DFT results

HLE17 gives tetragonal Al₅PAs₄ (I-4, tetragonal) (remark: doubtful) an electron effective mass of 0.39 m_e.
rVV10 gives monoclinic MgSbO₂F (P2₁/m, monoclinic) (-2% [001] uniaxial strain) a computed band gap of 3.4 eV.
MGGAC predicts that Cd3Zn3SeTe5 (P3m1) has a hole mass (harmonic mean over directions) of 0.418 m_e.
PET-OMat-S (machine-learned potential) gives B2 CoTi (applied [001]–[110] shear of +6.75%) (remark: without LO-TO splitting) a highest zone-center phonon of 240 cm-1.
DFT (PBEsol) gives monoclinic ScBiO₄ (scandium bismuth oxide) (C2/c, monoclinic) (lattice parameters set to YBiO₄ values) a computed smallest direct gap of 0.736 eV.
HSE06 hybrid DFT gives hexagonal intermetallic ZrPd₂Ga (P6₃/mmc, hexagonal) a volume of 17 Å³/atom.
r2SCAN meta-GGA gives cubic Cs₃TeO₄H (P-43m, cubic) an electron effective mass of 0.97 m_e.
DFT (PBEsol) predicts that orthorhombic GaAl₂N₃ (gallium aluminum nitride) (Cmc2₁, orthorhombic) (remark: without LO-TO splitting) has a highest zone-center phonon of 721 cm-1.